formula & space group & system & measured & functional & remark & result \\
\hline
RuV3 & Cmcm & - & - & r2SCAN+rVV10 & - & mean atomic volume 13.1 Å³/atom \\
Cu2S3Si & Cmc21 & -1% uniaxial strain along [100] & - & r2SCAN & without LO-TO splitting & top zone-centre optical mode 557 cm-1 \\
Co4NiPd3 & C222 & - & - & r2SCAN+rVV10 & - & DOS near E_F (about ±0.2 eV) 0.742 states/eV per atom; spin polarization near the Fermi level -67.62 %; largest local magnetic moment (spin contribution) 2.117 μB \\
Ge2Mg & R-3m & - & - & PBEsol & - & ΔH_f -0.07 eV per atom \\
Ag2Ni3Y & P6/mmm & - & - & HISS & - & DOS near E_F (about ±0.2 eV) 0.388 states/eV per atom \\
Al2Si2O7 & C2/m & - & - & HSE06 & - & calculated E_g 7.36 eV \\
La2MgY & P4mm & -1.6% biaxial strain in the (001) plane & - & SCAN & - & DOS near E_F (about ±0.2 eV) 1.235 states/eV per atom; Fermi-surface average of v_F 2.971 10⁵ m/s; E_strain 1.451 meV per atom; mean in-plane stress σ_∥ (positive = tensile) -0.416 GPa \\
Ag2KO4Rb & Amm2 & at 10 GPa & - & AM05 & - & calculated min. direct gap 0.908 eV \\
Mg2S3TeZn2 & P3m1 & - & - & LDA & without LO-TO splitting & top zone-centre optical mode 399 cm-1 \\
Ti2V2W3 & R-3m & - & - & vdW-DF3-opt2 & - & DOS near E_F (about ±0.2 eV) 1.419 states/eV per atom \\
CFe2Ga2Y & P4/mmm & - & - & HSE06 & - & mean atomic volume 13.3 Å³/atom \\
HfNbGe2 & Imm2 & on the lattice of HfMoGe2 & - & r2SCAN & - & DOS near E_F (about ±0.2 eV) 0.844 states/eV per atom; Fermi-surface average of v_F 2.310 10⁵ m/s; unscreened plasma energy averaged over polarisation directions 3.119 eV; ρ × λ (directional average) 14.86 10⁻¹⁶ Ω m² \\
AgCsO2 & Pmmm & - & - & SCAN & - & ΔH_f -0.75 eV per atom \\
Ba2Se4Si & P21/m & - & - & r2SCAN & - & calculated E_g 2.85 eV \\
Ba2AgAuO4 & C2/m & - & - & HSE06 & doubtful & m_e* 0.55 m_e \\
CdNY3 & Pm-3m & - & - & HSE06 & without LO-TO splitting & top zone-centre optical mode 343 cm-1 \\
RhW2 & Fd-3m & - & - & PBEsol & - & Hill-averaged Poisson ratio 0.358; longitudinal acoustic velocity (polycrystalline average) 4.776 km s⁻¹; speed of sound (shear waves, polycrystal) 2.243 km s⁻¹; Debye temperature derived from elastic moduli 299.3 K \\
LaPbSbO6 & P312 & at 20 GPa & - & r2SCAN & without LO-TO splitting & top zone-centre optical mode 747 cm-1 \\
BaCuInSn & R3m & - & - & PBEsol & - & DOS near E_F (about ±0.2 eV) 0.491 states/eV per atom; Fermi-surface average of v_F 4.151 10⁵ m/s; G_H 23.27 GPa; Young's modulus (Voigt–Reuss–Hill average) 59.69 GPa; C11 81.90 GPa; C12 33.93 GPa \\
Mn3Ge & I4/mmm & - & a = 3.816 Å (D0_22, composition Mn3.4Ge, fct subcell) & PBEsol & not the ground state & a-axis lattice constant 3.667 angstrom; c 6.847 angstrom; theoretical density 8.563 g/cm3; ⟨d_NN⟩ 2.508 angstrom; shortest Mn nearest-neighbour distance 2.508 angstrom; maximum first-shell Mn–neighbour separation r_max 2.593 angstrom \\
K5PS & P4/mmm & - & - & BEEF-vdW & - & lowest optical-branch frequency at the BZ center (negative for an imaginary mode) 51.05 cm-1 \\
Ba3As2P4N8O6 & P-1 & - & - & r2SCANh & - & mean atomic volume 13.6 Å³/atom \\
CsF6Rb2Rh & Fm-3m & - & - & HSE06 & - & theoretical density 4.089 g/cm3; ⟨d_NN⟩ 2.330 angstrom; a-axis lattice constant 9.457 angstrom; mean bond length between the Cs site and its 6 nearest neighbours 2.755 angstrom \\
HfSe6SnZr & P312 & - & - & PET-OMat-S+D3(BJ) (machine-learned potential) & - & lowest optical-branch frequency at the BZ center (negative for an imaginary mode) 40.92 cm-1 \\
Co2Si2TaTi & Amm2 & -3.6% biaxial strain in the (010) plane & - & PET-OMat-S (machine-learned potential) & - & E_strain 7.357 meV per atom; mean in-plane stress σ_∥ (positive = tensile) -2.321 GPa \\
Al3P2As & P3m1 & -0.75% uniaxial strain along [1-100] & - & r2SCAN & without LO-TO splitting & top zone-centre optical mode 445 cm-1 \\
CdO6SeTi & P312 & - & - & PET-OMAD-S+D3(BJ) (machine-learned potential) & - & lowest optical-branch frequency at the BZ center (negative for an imaginary mode) 86.59 cm-1 \\
CsNaPH & P3m1 & at 2 GPa & - & SG4 & - & mean atomic volume 23.6 Å³/atom \\
CdCuLa2Si2 & P-6m2 & - & - & HSE06 & without LO-TO splitting & top zone-centre optical mode 327 cm-1 \\
MoNiTi & I4mm & - & - & HSE06 & - & calculated E_g 0.00 eV \\
Ba2MgSb2 & P-3m1 & - & - & LDA & - & DOS near E_F (about ±0.2 eV) 0.096 states/eV per atom \\
Al2AuCuSe4 & I-4 & +2.25% shear strain between [100] and [001] & - & r2SCAN & without LO-TO splitting & top zone-centre optical mode 366 cm-1 \\